First-principles data

Fr2CdSe2 (space group Ibam), neutral H interstitial, 30-atom cell by r²SCAN => net spin moment of the cell 1 μB
cubic Al2OSc6 (space group Fm-3m, #225) by HSE06 => density of states within about 0.2 eV of the Fermi level 0.821 states/eV per atom